Task: estimate the PBE result for HgZnSe2 (P3m1).
Answer: formation energy -0.45 eV per atom